Relaxed structures from a DFT study of an ordered monolayer of the amine C12H27N (R-NH2 → RNH2*, R = dodecyl) on bare monoclinic HfO2(001)

They can include metastable forms, forms that only their symmetry keeps from distorting, and reference structures, such as a clean host or a free molecule. Many lattices were held, and may come from another functional. Learned potentials proposed many of the starting structures, and made any amorphous part.

A slab (24 C, 54 H, 24 Hf, 2 N and 48 O atoms), relaxed in rev-vdW-DF2 with the first 18 atoms held:
152
Lattice="-10.179 5.1842 0 -5.0895 -5.1842 0 0 0 48" pbc="T T F"
O -11.226 -1.498 1
O -6.136 -1.498 1
O -11.226 3.686 1
O -13.978 1.035 1.263
O -8.889 1.035 1.263
O -3.799 1.035 1.263
Hf -12.462 -0.235 1.895
Hf -7.373 -0.235 1.895
Hf -2.283 -0.235 1.895
Hf -4.983 -2.785 2.099
Hf -10.072 2.399 2.099
Hf -4.983 2.399 2.099
O -8.629 -1.515 2.667
O -3.539 -1.515 2.667
O -8.629 3.67 2.667
O -6.546 -3.885 2.998
O -11.635 1.299 2.998
O -6.546 1.299 2.998
O -11.331 -1.232 3.577
O -6.246 -1.221 3.601
O -11.332 3.982 3.553
O -4.234 -3.564 4.007
O -9.306 1.606 3.993
O -4.219 1.586 4.005
Hf -2.61 -2.37 4.446
Hf -7.692 -2.403 4.482
Hf -7.704 2.81 4.465
Hf -5.452 -4.947 4.829
Hf -10.5 0.21 4.806
Hf -5.421 0.211 4.851
O -8.913 4.236 5.243
O -8.923 -1.03 5.279
O -3.853 -1.028 5.321
O -12.075 1.289 5.711
O -6.992 1.291 5.745
O -7.036 -3.919 5.756
O -1.47 -1.356 6.078
O -11.67 -1.356 6.187
O -6.568 -1.374 6.235
O -9.72 0.942 6.632
O -4.675 -4.177 6.726
O -4.65 0.974 6.721
Hf -8.122 -0.262 7.098
Hf -13.201 -0.195 7.068
Hf -2.976 -0.227 7.095
Hf -10.943 2.365 7.394
Hf -5.902 2.349 7.479
Hf -5.794 -2.759 7.655
O -9.3 3.558 7.811
O -9.381 -1.635 7.916
O -4.238 -1.514 8.044
O -12.48 1.297 8.315
O -7.462 1.294 8.348
O -7.4 -3.928 8.485
O -1.74 -1.309 8.616
O -12.092 -1.246 8.926
O -7.046 -1.241 8.903
O -10.099 1.56 9.247
O -5.118 1.582 9.448
O -5.02 -3.477 9.513
Hf -3.201 -2.502 9.741
Hf -8.605 -2.394 9.748
Hf -8.706 2.901 9.722
Hf -11.189 0.134 10.136
Hf -1.281 0.118 10.1
Hf -6.58 0.415 10.134
O -9.422 -0.862 10.633
O -9.849 4.227 10.615
O -2.875 -0.865 10.871
O -12.385 1.461 10.941
O -7.678 1.774 11.037
N -7.206 -3.285 11.27
H -6.437 -2.593 11.282
O -5.517 -0.619 11.42
H -4.521 -0.683 11.463
H -6.776 3.25 11.985
N -11.729 -0.925 12.189
H -4.549 1.648 12.169
H -13.637 -0.053 12.276
C -7.543 -3.606 12.69
H -10.865 -0.88 12.743
H -2.241 0.51 12.883
C -12.904 -0.447 12.989
C -3.919 1.827 13.063
H -10.468 3.96 13.099
H -9.154 -2.297 13.346
H -8.384 2.678 13.308
H -6.88 -3.024 13.355
H -6.456 1.02 13.462
H -12.568 0.407 13.596
H -4.213 -0.152 13.846
C -8.471 3.646 13.836
H -2.422 -2.279 14.088
C -9.959 3.917 14.08
C -4.423 0.888 14.161
C -5.919 1.031 14.429
H -8.5 -0.006 14.518
H -10.393 1.846 14.502
H -10.098 4.908 14.553
H -7.942 3.524 14.799
H -6.249 -1.058 14.857
H -6.125 2.016 14.89
C -10.614 2.84 14.941
H -3.848 1.051 15.093
C -12.127 2.991 15.087
H -4.529 -3.261 15.165
C -6.49 -0.077 15.312
H -2.187 -1.176 15.453
C -8.003 0.031 15.51
H -10.61 -1.018 15.676
H -12.447 0.94 15.706
H -8.249 1.023 15.933
H -10.147 2.836 15.945
H -8.335 -2.054 15.985
C -12.729 1.958 16.039
C -4.069 -3.143 16.168
H -6.634 -4.198 16.273
H -5.99 -0.069 16.301
C -8.572 -1.061 16.413
H -4.357 -2.133 16.513
C -10.079 -0.955 16.648
H -14.549 -0.018 16.767
H -7.573 3.197 16.91
H -12.272 2.075 17.042
C -4.646 -4.19 17.12
H -10.321 0.043 17.06
H -5.278 2.151 17.168
C -6.162 -4.098 17.272
H -3.624 -0.006 17.323
H -8.054 -1.026 17.392
H -6.433 -3.088 17.634
C -10.607 -2.038 17.589
H -1.368 -0.976 17.865
C -7.018 3.226 17.868
H -4.172 -4.081 18.115
H -9.59 2.113 18.079
C -1.658 0.034 18.214
H -12.35 -0.981 18.328
C -3.181 0.113 18.33
H -7.263 1.125 18.303
H -10.057 -1.977 18.549
H -3.465 1.126 18.667
C -7.52 2.095 18.768
H -3.503 -1.95 18.962
C -9.026 2.158 19.026
H -1.206 0.15 19.218
H -4.872 -0.868 19.314
C -3.772 -0.929 19.278
H -9.305 3.098 19.53
H -9.367 1.322 19.657
H -6.975 2.126 19.73
H -3.395 -0.79 20.304
